Computed values

When Ba4Se3S (R-3m) is calculated with r²SCAN+rVV10, the computed least direct gap is 2.50 eV.

When AgGaGeSe4 (I-4) is calculated with r²SCAN+rVV10, the rms displacement at 298 K (Se, c) is 0.128 Å and the rms displacement at 298 K (Se, perpendicular to c) is 0.116 Å.

We ran r²SCAN+U on holmium orthoferrite (FeHoO$_{3}$) (at T = 300 K) and found that its cubic forces at classical thermal displacements percent of harmonic is 14, its four phonon percent of heat carrying phonons scattering is 10 and its tunnelling percent of conductivity is 9.

When Al$_{2}$InP$_{3}$ (Cc, No. 9) is calculated with r²SCAN, the vibrational free energy (50 K) is 51 meV/atom, the vibrational free energy (100 K) is 48 meV/atom, the vibrational free energy (200 K) is 36 meV/atom, the vibrational free energy (298 K) is 16 meV/atom, the vibrational free energy (600 K) is -87 meV/atom and the vibrational free energy (1000 K) is -280 meV/atom.